Simulation summary

tetragonal Cd2TeSe (P-4m2, tetragonal), substitutional As impurity at the Se site (As(Se)) by r2SCAN+rVV10, against HSE06's band edges => acceptor energy level E_A measured from the top of the valence band 0.55 eV, depth of the defect's deepest level from the nearer band edge 0.55 eV, peak emission energy E_em of the defect 0.56 eV, classical energy barrier to non-radiative capture at the defect 0.32 eV
orthorhombic Nb3C2 (Fddd, orthorhombic), (103)-oriented surface by r²SCAN => surface energy per unit area 2.2 J/m2
orthorhombic Ag2BaTe2 (Pnma, orthorhombic) by HSE06 with spin-orbit coupling where it matters, at 300 K => HSE06 hole DOS mass 0.46 mₑ
monoclinic Mo2Hg2O7 (P2/c, monoclinic) by r²SCAN => bulk modulus B_0 56 GPa